{"compound": "a single Co adatom on bare TiC(100)", "system": "unreacted with the surface", "method": "r2SCAN+rVV10", "remark": "this method missed its lab check", "binding energy against the free atom (positive if bound) [eV]": 2.96}
{"compound": "Y,Ce-codoped polar orthorhombic (Pca2_1) HfO₂ with Y on 6.25% and Ce on 3.12% of the cation sites and compensating vacancies on 1.56% of the O sites", "system": "stress-free, one quasi-random Hf29Y2CeO63 cell", "method": "PBEsol", "lattice constant a [Å]": 5.246, "lattice constant b [Å]": 5.046, "lattice constant c [Å]": 5.082}
{"compound": "YAG (Y₃Al₅O₁₂)", "space_group": "#230", "system": "point defect C_O", "method": "DD-RSH-CAM", "remark": "this charge state isn't settled", "distance from the C atom to its nearest neighbour, O (charge +4) [Å]": 1.25, "displacement of the C atom from the lattice site (charge +4) [Å]": 1.75, "distance from the C atom to its nearest neighbour, O (charge +2) [Å]": 1.51, "displacement of the C atom from the lattice site (charge +2) [Å]": 1.24, "distance from the C atom to its nearest neighbour, O (charge +1) [Å]": 1.50, "displacement of the C atom from the lattice site (charge +1) [Å]": 0.67}
{"compound": "the gas-phase dissociative ionization e⁻ + SiHCl2I → SiHClI⁺ + Cl + 2 e⁻", "method": "CCSD(T)//ωB97X-D3(BJ)", "remark": "not checked against measurements", "thermochemical threshold energy at 0 K [eV]": 12.12}
{"compound": "diamond cubic Si", "system": "B_Si–In_Si complex, net spin 1 μB at charge -1 and 0 μB at charge -2", "method": "r2SCAN + one-dimensional multiphonon theory with HSE06 coupling", "remark": "the pair isn't bound at some charges; other routes probably dominate; such values missed their lab check badly, and real capture can be far faster", "direct multiphonon capture cross-section at 300 K (electron capture at charge -1) [cm²]": 3.5e-18}
{"compound": "gaseous SiHI", "system": "name: iodosilylene", "method": "ωB97M-V without VV10//ωB97X-D3(BJ)", "dipole moment [D]": 1.05}
{"compound": "reaction Si2H6* → 2 SiH3* on Mo/Si-terminated tetragonal MoSi2(110)", "method": "harmonic transition-state theory on r2SCAN+rVV10//rev-vdW-DF2", "remark": "the same calculation in rev-vdW-DF2 missed its lab check on barriers; an adsorbate has partly split; it probably has a faster way to split", "log10 of the forward rate constant in s⁻¹ (200 °C)": 7.6, "log10 of the forward rate constant in s⁻¹ (300 °C)": 8.4, "log10 of the forward rate constant in s⁻¹ (400 °C)": 9.0}
{"compound": "gaseous MoCl2(CO)3", "system": "name: tricarbonyldichloromolybdenum", "method": "ωB97M-V//ωB97X-D3(BJ)", "remark": "not checked against measurements; spin-contaminated", "anion vertical detachment energy [eV]": 3.87}
{"compound": "2-cation-layer free-standing (110) slab of α-PbO₂-structured TiO₂ (Pbcn)", "system": "indexed on a 4.5 × 5.5 × 4.9 Å cell, bare", "method": "r2SCAN+rVV10", "remark": "not checked against measurements", "mean cation Bader charge in cation layer 1 (counted from the surface, mean of both faces) [e]": 2.29}
{"compound": "gas-phase dissociative ionization e⁻ + MoO2Cl2(SMe2) → MoO2Cl(SMe2)⁺ + Cl + 2 e⁻", "method": "PBE0-D3(BJ)//ωB97X-D3(BJ)", "remark": "not checked against measurements", "thermochemical threshold energy at 0 K [eV]": 10.57}
{"compound": "bare (0001) β-Si₃N₄", "system": "surface Si atom (bonded to 3 N, and to N of the adsorbate; 0.3 Å below the adsorbate-free surface's top heavy atom) beside intact adsorbed NH3, coverage 0.67 per nm²", "method": "HSE06 ΔSCF on r2SCAN+rVV10 geometries", "remark": "its lab check passed, but had no case like this; the surface is metastable, as it has a lower form", "core-level Si 2p3/2 binding energy (from the vacuum level of the adsorbate-free surface, calibrated to one measured line) [eV]": 106.96, "core-level Si 2p3/2 binding-energy shift (relative to the substrate's own line) [eV]": 0.15}
{"compound": "F-covered amorphous HfO₂ (6.7 F atoms/nm²)", "system": "reaction Hf* + 4 F* + 4 HNMe2(g) → Hf vacancy + Hf(NMe2)4(g) + 4 HF(g) at a top Hf atom (originally bonded to 5 F and 1 O), 1.19 nm² cell", "method": "rev-vdW-DF2//r2SCAN+rVV10", "remark": "r2SCAN+rVV10 missed its lab check on which materials etch; one patch of a glass that a learned potential made; the surface is metastable, as it has a lower form", "overall reaction energy per atom removed [eV]": 7.97}
{"compound": "a-Al₂O₃ (7.2 OH/nm²)", "system": "reaction O-H* + MoO2Cl2 → O-MoO2Cl* + HCl at a full inhibitor layer of tris(dimethylamino)(methyl)silane (bound by SiMe(NMe2)3 + H* → SiC5H15N2* + C2H7N; 1.8 per nm²), less one molecule per cell,, 1.11 nm² cell", "method": "r2SCAN+rVV10", "remark": "not checked against measurements; one patch of a glass that a learned potential made; other bonds change too; the slab has a lower form", "transition-state energy (relative to the separated reactants) [eV]": -0.98, "activation barrier (from the adsorbed state) [eV]": 0.55, "reaction energy (from the separated reactants to the adsorbed products) [eV]": -1.51, "reaction energy (from the separated reactants to the separated products) [eV]": -0.78}
{"compound": "abstraction reaction MoOCl₄ + H → MoOCl₃ + HCl in the gas phase", "method": "PW6B95-D3(BJ)//ωB97X-D3(BJ)", "remark": "the same calculation in ωB97M-V missed its lab check on transition metals' reaction enthalpies", "reaction enthalpy at 298 K [kJ/mol]": -229.1}
{"compound": "amorphous In-Ga-Zn-O (In:Ga:Zn = 1:1:4)", "system": "O atom (bonded to 1 In and 2 Zn; 3.86 Å from the defect) at an O vacancy holding one H (charge +1; as H on metal; the missing O was bonded to 1 Ga and 2 Zn; nearest metals Ga at 1.7 Å, Zn at 1.9 Å, Zn at 2.9 Å, Ga at 3.4 Å and Zn at 3.4 Å)", "method": "r2SCAN", "remark": "such values missed their lab check; a learned potential made the glass", "quadrupole coupling C_Q of ¹⁷O [MHz]": -3.19, "field-gradient asymmetry η": 0.82}
{"compound": "wurtzite-structure Ga₀.₇₅Sc₀.₂₅N with 16.7% of its cation sites occupied by In", "system": "stress-free, one quasi-random Ga28Sc12In8N48 cell, single domain", "method": "r2SCAN", "remark": "not checked against measurements", "piezoelectric constant e33 [C/m²]": 1.41, "piezoelectric constant e31 [C/m²]": -0.51, "piezoelectric constant e15 [C/m²]": -0.27, "piezoelectric constant e31,f of a clamped film [C/m²]": -1.16}